Formula; Symmetry; Case; Functional; Remark; Result; experimental value
titanium aluminum carbide 312 MAX phase; -; -; r²SCAN+D3(BJ); -; computed band-gap energy 0.00 eV; band gap 0 eV (MAX phase, a metal, no gap)
U2N2Te; I4/mmm; +5.4% shear strain between [100] and [001]; DFT-PBEsol; -; magnetic moment 0.80 μB/atom; -
Ba₂NiO₄; Fd-3m; -; MS1; doubtful: it includes the strain energy of another functional's geometry; heat of formation -1.57 eV atom⁻¹; -
AsAuC₂Ta₄; P-6m2; -1.6% isotropic strain within the (0001) plane; DFT-r2SCAN; -; (0001) out-of-plane strain 1.568 %; -
ordered Rh₅Sn₀.₅Ge₂.₅; Pm; +1.5% isotropic strain within the (001) plane; DFT-PBEsol; -; "density of states within about 0.4 eV of the Fermi energy 0.553 states/eV per atom; E_strained − E_unstrained 5.334 meV/atom; average in-plane stress (σ_xx + σ_yy)/2 (tensile > 0) 3.889 GPa"; -
AlCFeSc₂; P4/mmm; at 12 GPa; DFT-PBEsol; -; mean atomic volume 13.6 Å3/atom; -
RhNi2Cu2Al5; P4mm; -1% biaxial strain in the (001) plane; DFT-r2SCAN; -; "lattice constant a 2.911 Å; unit-cell parameter c 14.65 Å; mass density 6.450 g/cm^3; mean NN distance 2.508 Å; distance from nickel to the closest atom in its first coordination shell 2.461 Å; maximum first-shell bond length around nickel 2.936 Å"; -
NpSb (neptunium antimonide); P4/mmm; -; PET-OMat-S (machine-learned potential); -; "elastic stiffness coefficient c44 18.88 GPa; Poisson's ratio (Hill) 0.341; longitudinal wave velocity of the polycrystalline aggregate 2.889 km/s; transverse elastic wave velocity in the polycrystal 1.419 km/s; Debye temperature from elastic constants 160.5 K"; -
As₃GaIn₄Sb₂; Cm; -; DFT-r2SCAN; -; heat of formation -0.32 eV atom⁻¹; -
Ti₂W₅; C2/m; -; HSEsol+SOC; -; computed band-gap energy 0.00 eV; -
TaMnAu6; C2/m; -; DFT-HSE06; -; mean atomic volume 17.2 Å3/atom; -
GePt₃Si₂Ti₃; P-6; -; DFT-HSE06; doubtful: it includes the strain energy of another functional's geometry; heat of formation -1.02 eV atom⁻¹; -
F₆PtTl₂; P-3m1; uniaxial strain ∥ [1-100]: -1.5%; PET-OMat-S (machine-learned potential); -; mean atomic volume 17.7 Å3/atom; -
PF3; Ama2; at 2 GPa; GW (G0W0 from r²SCAN); -; computed band-gap energy 9.99 eV; -
AsCu₃Se₄; I-42m; shear strain of +3.6% between the [100] and [001] directions; DFT-r2SCAN; -; computed band-gap energy 0.00 eV; unstrained AsCu3Se4 (I-42m): band gap 0.88 eV (298 K)
CrSi₆V₂; C222; +3% isotropic strain within the (100) plane; PET-OMat-S (machine-learned potential); -; mean atomic volume 13.1 Å3/atom; -
Cl₆RbTa; Cmme; at 2.5 GPa; rVV10; -; direction-averaged hole mass m_h (harmonic mean) 2.509 m_0; -
C₇H₄NiO₂S₇; C2/c; at 2 GPa; r²SCAN+D3(BJ); -; electron effective mass 3.00 m_0; -
Al7NP3As3; R3m; on the lattice of Ga7NP3As3; DFT-PBEsol; -; computed E_g (direct) 0.205 eV; -
Ag₂CdGa₂S₈Zn₃; P1; at 4 GPa; DFT (LDA); -; electron effective mass 0.15 m_0; -
Li2MgCl4; Cmmm; -; PET-MAD-S 1.6+D3(BJ) (machine-learned potential); -; "G_VRH 19.82 GPa; polycrystalline Young's modulus (Hill) 48.49 GPa; Poisson's ratio (Hill) 0.223; longitudinal wave velocity of the polycrystalline aggregate 4.967 km/s; transverse elastic wave velocity in the polycrystal 2.965 km/s; Debye temperature from elastic constants 366.5 K"; -
ZrSeTe; P21/m; -; rev-vdW-DF2; -; density of states within about 0.4 eV of the Fermi energy 0.249 states/eV per atom; -
AlCo₆Sn₅; Cmmm; collinear AFM, moments changing sign from one (001) plane to the next; r²SCAN+rVV10; -; magnetic moment 0.00 μB/atom; -
Co₂PtSi₃Ti₃; Cm; uniaxial strain ∥ [001]: +3%; CHGNet 0.3.0 (machine-learned potential); -; mean atomic volume 15.2 Å3/atom; -